Computed values

r2SCAN+rVV10 gives Fd-3m LaPt2(110) on Fm-3m TiC(100) a work of separation of 2.51 J/m², a shortest distance across of 2.06 Å and a contact potential of -1.37 eV.

r2SCAN+rVV10 gives CuInS2(101) covered by Au(111) (remark: this method failed a lab check: work of separation) a work of separation of 0.981 J/m².

r2SCAN+rVV10 gives Fm-3m Th(100) on Fm-3m HfC(100) a work of separation of 2.32 J/m², a shortest distance across of 2.59 Å and a contact potential of -0.780 eV.

r2SCAN+rVV10 predicts that In2Ge2O7(010) covered by Gd3NbO7(111) has a work of separation of 2.06 J/m² and a shortest distance across of 2.08 Å.

r2SCAN+rVV10 gives Au(001) on VN(110) (rock salt structure) a work of separation of 2.27 J/m², a work of adhesion (at most twice the metal's surface energy) of 2.27 J/m² and a spacing of 2.25 Å.

r2SCAN+rVV10 gives CuInS2(110) covered by RbCl(100), coincidence cell 2 a work of separation of 0.287 J/m², a shortest distance across of 2.60 Å and an interface dipole of -1.59 eV.

r2SCAN+rVV10 predicts that InSb(110) covered by BAsO4(100) has a work of separation of 0.423 J/m², a shortest distance across of 2.35 Å and an interface dipole of 0.0773 eV.

r2SCAN+rVV10 predicts that Cu2SiSe3(010) covered by Na(110) (remark: this method failed a lab check: work of separation) has a work of separation of 1.25 J/m².

r2SCAN+rVV10 gives P-3m1 SnS2(0001) on Cmce KO(111) a work of separation of 0.443 J/m², a shortest distance across of 3.11 Å and an interface dipole of 3.13 eV.

r2SCAN+rVV10 gives orthorhombic BiVO4(010) covered by RuB2(001) (remark: this method failed a lab check: work of separation) a work of separation of 1.38 J/m².

r2SCAN+rVV10 predicts that P2O5(100) covered by SrGd2O4(001) has a work of separation of 0.249 J/m², a shortest distance across of 2.56 Å and an interface dipole of 0.535 eV.

r2SCAN+rVV10 predicts that WSe2(0001) covered by GeSe(100), coincidence cell 2 has a work of separation of 0.393 J/m², a shortest distance across of 3.41 Å and an interface dipole of 0.0568 eV.